Q: What does optB86b-vdW on r²SCAN geometries give for Ir dissolved in vanadium nitride (VN) in P$\bar{6}$m2 (rich limits set by the pure elements or spontaneous vacancies, ignoring other compounds) (remark: the same calculation in r2SCAN missed its lab check)?
A: The equilibrium activation energy of diffusion by V vacancies, from its most stable site (V-rich) is 6.97 eV and the equilibrium activation energy of diffusion by V vacancies, from its most stable site (N-rich) is 4.23 eV.